{"formula": "tetragonal (P42/nmc) ZrO2 with Al on 6.25% of the cation sites and F on 3.12% of the anion sites", "case": "stress-free, one quasi-random Zr30Al2O62F2 cell", "xc": "r2SCAN+rVV10", "remark": "this method missed its lab check", "mean static permittivity (at fixed strain)": 39.1, "lowest principal static permittivity (at fixed strain)": 19.1, "middle principal static permittivity (at fixed strain)": 48.1, "highest principal static permittivity (at fixed strain)": 50.2}
{"formula": "wurtzite GaN with Ca on 16.7% of the cation sites and Ti on 16.7% of the cation sites", "case": "(0001) film at -2% biaxial strain, one quasi-random Ga32Ca8Ti8N48 cell", "xc": "r2SCAN+rVV10", "remark": "not checked against measurements", "lattice constant a [Å]": 3.234, "lattice constant c [Å]": 5.339}
{"formula": "Rh(111) with 6.0 Cl/nm² on the terrace", "case": "etch step *RhCl + *Cl → RhCl2(g) (the Rh is an adatom, and takes Cl from the terrace), 0.99 nm² cell", "xc": "r2SCAN+rVV10", "remark": "not checked against measurements; another form of the site takes a further ligand with no barrier; its electronic state is in doubt; other bonds change too; r2SCAN+rVV10's magnetism here may be an artefact", "reverse barrier (from the adsorbed products) [eV]": 0.06}
{"formula": "wurtzite AlN", "sg": "P63mc", "case": "C on Al's site, in its lowest form at each charge", "xc": "r²SCAN", "remark": "not checked against measurements", "lowest principal value of the elastic dipole (positive if it expands the crystal) (charge -1, Fermi level at the valence band top) [eV]": -15.4, "middle principal value of the elastic dipole (positive if it expands the crystal) (charge -1, Fermi level at the valence band top) [eV]": -9.7, "highest principal value of the elastic dipole (positive if it expands the crystal) (charge -1, Fermi level at the valence band top) [eV]": 7.0}
{"formula": "gaseous hexacarbonylchromium (Cr(CO)6)", "case": "O atom (bonded to C; one of 6 alike), isolated molecule", "xc": "r2SCAN+rVV10", "bond length O-C [Å]": 1.14}
{"formula": "fragmentation of gaseous LaCl2(SH)⁺ to LaCl(SH)⁺ and a neutral Cl atom", "xc": "ωB97M-V//ωB97X-D3(BJ)", "remark": "not checked against measurements", "dissociation energy at 0 K [eV]": 2.17}
{"formula": "c-In2O3", "case": "C at the In position, C2-symmetric In site, charge +1, C relaxed off the site, like an interstitial beside a vacancy, no free-carrier scattering, 1e20 defects/cm³", "xc": "r2SCAN + T-matrix and Boltzmann transport", "remark": "this method missed its lab check on dopants that give free carriers; the defect's scattering is probably a little low; rough, as an atom is too loosely held to be harmonic", "reduction of the lattice thermal conductivity at 300 K [%]": 33, "added thermal resistivity at 300 K [m K/kW]": 37}
{"formula": "4H-SiC", "sg": "P63mc, no. 186", "case": "Fe at the Si position, on the 2b site with 4 C neighbours at a mean 1.89 Å", "xc": "r2SCAN with HSE06 band edges", "remark": "less sure for a partly filled d or f shell; a charge may not be stable; the host's gap may be too narrow; this method missed its lab check", "transition level above valence band (-1/-2) [eV]": 3.12, "transition level below conduction band (-1/-2) [eV]": 0.02}
{"formula": "amorphous SiO2 with a methylated surface, used as a model of SiOCH, having 2.8 Si-CH3 and 1.4 OH per square nanometer", "case": "reaction GeH4 → GeH3* + H* (with the H going to the surface's O, opening one of the surface's Si-O bonds), 1.45 nm² cell, gas at 10 Pa", "xc": "transition-state theory on optB88-vdW//r2SCAN+rVV10", "remark": "r2SCAN+rVV10 missed its lab check on sticking probabilities; a lower path may exist; one patch of a glass that a learned potential made; the slab may have a lower form; with estimated vibrations", "log10 of the net rate per site in s⁻¹, ignoring competing reactions (150 °C)": -27.1, "log10 of the net rate per site in s⁻¹, ignoring competing reactions (250 °C)": -21.6, "log10 of the net rate per site in s⁻¹, ignoring competing reactions (350 °C)": -17.9, "log10 of the net rate per site in s⁻¹, ignoring competing reactions (450 °C)": -15.2}
{"formula": "N2 adsorbed on Si0.5Ge0.5(100)-(2×1), with one H on each dimer atom", "case": "coverage 0.82 per nm², intact", "xc": "r2SCAN+rVV10", "remark": "one random arrangement of the alloy", "shortest nonbonded distance from adsorbate N to surface Ge [Å]": 3.69, "largest change in N-N bond length on adsorption [Å]": 0.001}
{"formula": "clean TiN (100) facet", "case": "reaction [C6H5N]H* + Hf(NMe2)4 → [C6H5N]Hf(NMe2)3* + HNMe2 (Hf(NMe2)4 = tetrakis(dimethylamido)hafnium) at a full inhibitor layer of aniline (bound by aniline → C6H6N* + ½ H2; 4.5 per nm²), less one molecule per cell,, 1.78 nm² cell, gas at 10 Pa", "xc": "transition-state theory on optB88-vdW//r2SCAN+rVV10", "remark": "not checked against measurements; with estimated vibrations", "Arrhenius activation energy of desorption of the gaseous product (250 °C) [eV]": 0.67, "log10 of the rate constant of desorption of the gaseous product in s⁻¹ (250 °C)": 12.4}
{"formula": "adsorbed CH2CHCC on Al-terminated Al3Ta(110)", "xc": "rev-vdW-DF2", "shortest bond from adsorbate C to surface Al [Å]": 1.95, "shortest bond from adsorbate C to surface Ta [Å]": 2.31, "longest C-C bond length within the adsorbate [Å]": 1.52, "longest C-H bond length within the adsorbate [Å]": 1.11}
{"formula": "borophosphosilicate glass (BPSG) with 3 B and 2 P atoms per 14 Si atoms (Si28B6P4O75 cell)", "case": "reaction P-O + H2 → P-H + H-O of one molecule with one P-O bond, at one 1.56 Å bond picked as typical, with the attacked P bonded to 4 O, and the leaving O to 1 P and 1 Si at an angle of 143° to the bond", "xc": "r2SCAN+rVV10", "remark": "this method missed its lab check on reaction energies; the glass is a bond-switching model", "reaction energy (from the free gas and the empty glass, negative if favourable) [eV]": 0.50}
{"formula": "germanium (100) surface in the 2×1 reconstruction with one fluorine atom at each end of every dimer", "case": "etch step (*Ge)GeF3 + HF(g) → *GeH + GeF4(g) (HF breaking the last Ge-Ge back bond; once the site has reacted with 2 F2), 1.28 nm² cell", "xc": "HSE06-D3(BJ)//r2SCAN+rVV10", "remark": "not checked against measurements; may include the relief of strain in an etched pit; the by-product is still bonded", "reaction energy (from the separated reactants to the adsorbed products, before desorption) [eV]": 0.35, "desorption energy of the gaseous product [eV]": -0.04}
{"formula": "W at the hcp Ru (21-31) twin grain boundary", "case": "one solute atom per 0.93 nm²", "xc": "GGA-PBEsol", "remark": "only its sign in r2SCAN was checked against measurements", "Rice-Wang change in the work of separation per solute atom (negative if embrittling) (solute at its most stable site on either fracture surface) [eV]": -0.09}
{"formula": "reaction C2H4* → 2 CH2* on Si-terminated MnP-type RhSi(011) (axes b < a < c)", "xc": "r2SCAN+rVV10//rev-vdW-DF2", "remark": "the same calculation in rev-vdW-DF2 missed its lab check", "activation barrier from the adsorbed reactant [eV]": 1.79, "energy of the transition state relative to the gas-phase reactant [eV]": 0.60}